{"formula": "Sr2SmFe3O8", "sg": "#123", "xc": "PBE+U", "cell volume per atom [Å3/atom]": 13}
{"formula": "ZrNb3Al2C2", "sg": "#156", "xc": "LDA", "average DOS within approximately ±0.2 eV of the Fermi level [states/eV per atom]": 0.399}
{"formula": "PbMgBr2I2", "sg": "#25", "case": "on the lattice of CdMgBr2I2", "xc": "PBE+D3(BJ)", "average distance from each atom to its closest neighbor [angstrom]": 2.759, "average distance from the Pb site to its 4 nearest neighbors [angstrom]": 2.965}
{"formula": "NaAsTe2", "sg": "#127", "case": "at 1.5 GPa", "xc": "PBEsol", "average DOS within approximately ±0.2 eV of the Fermi level [states/eV per atom]": 0.603}
{"formula": "SnZnO2", "sg": "#99", "xc": "PBE+D3(BJ)", "cell volume per atom [Å3/atom]": 17}
{"formula": "Hf3WO8", "sg": "#47", "xc": "r2SCAN", "remark": "doubtful", "average DOS within approximately ±0.4 eV of the Fermi level [states/eV per atom]": 0.391}
{"formula": "Ca4CI4", "sg": "#139", "xc": "PBE", "cell volume per atom [Å3/atom]": 30}
{"formula": "BiLiOS", "sg": "#129", "xc": "vdW-DF-cx", "remark": "doubtful", "directional harmonic mean hole mass ⟨1/m_h*⟩⁻¹ [m_e]": 0.946}
{"formula": "HCoO2", "sg": "#63", "xc": "PBEsol", "calculated E_g [eV]": 0.0}
{"formula": "wurtzite aluminum antimonide", "case": "-2.4% biaxial strain in the (0001) plane", "xc": "GW (G0W0@LDA)", "calculated E_g (direct) [eV]": 1.659, "observed": "AlSb (F-43m): smallest direct gap = 2.22 eV (single crystal, 300 K, p-type, electroreflectance)"}
{"formula": "HfZrTaN3", "sg": "#156", "xc": "SevenNet-0 (machine-learned potential)", "remark": "without LO-TO splitting", "highest-frequency Γ mode without LO–TO splitting [1/cm]": 510}
{"formula": "MnZnS2", "sg": "#8", "case": "-1% biaxial strain in the (010) plane", "xc": "LDA", "net magnetization [Bohr magnetons per atom]": 0.0}